## PuNi3-type Fe₃Gd
DFT (r2SCAN) results
states at the Fermi level: 0.69 per eV per atom